[TM] LaNaO₄V [P4/nmm], [001] axis strained uniaxially by -2.25% (remark: not the ground state): maximum atom-resolved spin moment = 0.925 μB
[r2SCAN] spinel nickel germanate, under biaxial strain of +1% in the (001) plane: maximum atom-resolved spin moment = 1.677 μB, strain energy = 1.949 meV/atom, mean in-plane stress σ∥ (positive = tensile) = 3.104 GPa; vs lab value: unstrained Ni2GeO4 (cubic, Fd-3m): ordered moment 2.2 μB (for Ni, 4.2 K)
[HISS] MgV2F6 [C2/m] (remark: not the ground state): maximum atom-resolved spin moment = 2.455 μB
[HISS] RhO2F6 [P-1], at 8 GPa: maximum atom-resolved spin moment = 1.275 μB
[SOGGA] Ba₂BiO₆Os [R-3], +1.5% [1-100] uniaxial strain, lateral dimensions fixed (remark: not the ground state): maximum atom-resolved spin moment = 1.977 μB, strain energy = 1.668 meV/atom, σ_uniaxial (tensile > 0) = 2.838 GPa
[mBEEF] MoBr3 [R-3c] (remark: not the ground state): maximum atom-resolved spin moment = 2.619 μB
[HSE06] F₆FrOs [R-3m], under biaxial strain of -1% in the (10-10) plane: maximum atom-resolved spin moment = 1.726 μB, strain energy = 0.255 meV/atom, mean in-plane stress σ∥ (positive = tensile) = -0.250 GPa
[PBEsol+U] Sr3VO4 [P2/c]: maximum atom-resolved spin moment = 2.753 μB
[LAK] CsLiMnTe₂ [I-4m2], +1.6% biaxial (001) strain at constant perpendicular cell length (remark: not the ground state): maximum atom-resolved spin moment = 4.425 μB
[PBEsol] ErKS₂ [R-3m] (remark: not the ground state): maximum atom-resolved spin moment = 2.785 μB
[CAM-B3LYP] Cd₃HgMn₂Te₆ [P3m1], in the Cd₃HgZn₂Te₆ lattice: maximum atom-resolved spin moment = 4.643 μB
[HSE06] Cd2MnICl5 [Cm]: maximum atom-resolved spin moment = 4.570 μB
[r2SCAN] Cl₆MnNaSc [P312]: maximum atom-resolved spin moment = 4.565 μB
[PBEsol+SOC] InFeB2O6 [R-3] (remark: not the ground state): maximum atom-resolved spin moment = 4.046 μB, largest single-atom μ_orb (magnitude) = 0.019 μB
[r2SCAN] Hf₂O₈RuTi [Cmmm]: maximum atom-resolved spin moment = 1.538 μB
[HSE06] CuAgCoBr4 [I-4], +3% uniaxial strain along [110]: maximum atom-resolved spin moment = 2.658 μB